Calculated properties

Formula, Symmetry, Case, Method, Remark, Surface energy [J/m2]
intermetallic YCo2Cu3, "Pmma, #51", (100) surface plane, DFT-r2SCAN, -, 1.51
manganese vanadium telluride (Mn3VTe4), "P63/mmc, #194", (20-21) surface plane, r²SCAN+rVV10, may be polar, 0.75